In3GaN4 [Pm-3m] was studied in r²SCAN+D4 (remark: doubtful: it includes the strain energy of another functional's geometry), where its GaN–InN mixing energy (Fm-3m endmembers as reference) equals 90.28 meV atom⁻¹.